DFT results

h-BN (No. 194), Be–Be complex (Be<sub>B</sub>–Be<sub>B</sub>), at the measured lattice, charge 0, spin 1, about C1 symmetry, nucleus: B with 3 N at 1.40 to 1.47 Å, 3.13 Å from the atom with the most spin by r²SCAN on HSE06 geometries (remark: in a test radical the isotropic part was over 25% off the all-electron value) => isotropic component of the boron-11 hyperfine interaction -12.0 MHz, b(¹¹B) (A∥ = a + 2b) -1.54 MHz